Computed values

Task: estimate the rev-vdW-DF2 result for NbS4W (space group Cm).
Answer: density 6.092 g/cm³, mean distance to the nearest neighbour 2.427 Å, lattice constant a 12.17 Å, lattice constant b 3.252 Å, lattice constant c 5.647 Å and β of the conventional cell 98.94 °

Task: estimate the PBE result for Co5AgCu2 (space group Pm) (+1.6% biaxial strain in the (100) plane, other dimensions held).
Answer: magnetic moment 1.06 μB per atom

Q: What does PBEsol give for Co2NiSi6 (space group I4/mmm)?
A: The formation energy is -0.57 eV per atom.

Task: estimate the PBE result for TaCuS2 (space group P63mc) (+3% biaxial strain in the (0001) plane).
Answer: strain normal to the (0001) plane -1.891 %

Q: What does PET-OMat-S (machine-learned potential) give for CCo3Fe3Ga2 (space group P4mm) (biaxially strained by +1% in the (001) plane)?
A: The energy relative to the unstrained cell is 1.623 meV/atom and the mean in-plane stress, positive in tension is 2.280 GPa.

Task: estimate the r²SCAN result for ordered CdSn0.5Ge0.5O3 (space group R3).
Answer: calculated smallest direct gap 1.165 eV

Q: What does r²SCAN give for a sheet of HfSnS2Se2 (-2% uniaxial strain in its plane, at right angles to a shortest lattice vector) (remark: doubtful)?
A: The ionization energy is 6.28 eV.

Q: What does Stillinger-Weber (force field) give for a 2D sheet of tungsten diselenide (remark: without LO-TO splitting)?
A: The highest zone-center phonon is 363 cm⁻¹.